First-principles data

Sr2CuO3 in Immm / r2SCAN+rVV10 / mass per unit volume: 5.55 g/cm³ / energy relative to competing phases: -35 meV/atom / cohesion energy: 5.14 eV/atom
Ag2BaMnV2O8 in P-3 / r2SCAN+U / mass per unit volume: 5.43 g/cm³ / energy relative to competing phases: 8 meV/atom
Sc5InAl2O12 in P1 / DFT-r2SCAN / mass per unit volume: 4.37 g/cm³ / energy relative to competing phases: 12 meV/atom / cohesion energy: 6.65 eV/atom
Ti9O in C2/m / DFT-PBE / mass per unit volume: 4.64 g/cm³ / energy relative to competing phases: 34 meV/atom / cohesion energy: 5.61 eV/atom / D(EF): 0.93 per eV per atom
Ca2LuI6 in P2/m / r2SCAN+rVV10 / mass per unit volume: 4.86 g/cm³ / cohesion energy: 3.60 eV/atom
Rb2Au7As4 in C2 / DFT-r2SCAN / mass per unit volume: 8.55 g/cm³ / energy relative to competing phases: 22 meV/atom / cohesion energy: 3.08 eV/atom / D(EF): 0.06 per eV per atom
HfBe2C2 in P-3m1 / DFT-HSE06 / mass per unit volume: 8.01 g/cm³ / energy relative to competing phases: 58 meV/atom
NaAgBi2S4 in P2/m / DFT-r2SCAN / mass per unit volume: 6.11 g/cm³ / energy relative to competing phases: 10 meV/atom / cohesion energy: 3.13 eV/atom